Simulation summary

InClBr2 (C2, No. 5), neutral bromine antisite on the chlorine site (Br(Cl)), 32-atom supercell by DFT (LDA) => calculated maximum gap around the Fermi energy 2.406 eV, calculated ε(lowest unoccupied) − ε(highest occupied) 2.406 eV
Mo2S3Te (P-3m1, No. 164) by r2SCAN0 => calculated maximum gap around the Fermi energy 1.390 eV, calculated ε(lowest unoccupied) − ε(highest occupied) 1.390 eV
α-copper(II) pyroarsenate by B3PW91 (remark: not the ground state) => calculated maximum gap around the Fermi energy 3.112 eV, calculated ε(lowest unoccupied) − ε(highest occupied) 3.112 eV, max. atomic spin moment ms 0.759 μB
InAl3P3As (P1, No. 1), germanium dopant on an aluminum site (Ge(Al)) (site 2 of 3), substituted fraction x = 1/12 by DFT-HSE06 => calculated maximum gap around the Fermi energy 1.949 eV, calculated ε(lowest unoccupied) − ε(highest occupied) 0.000 eV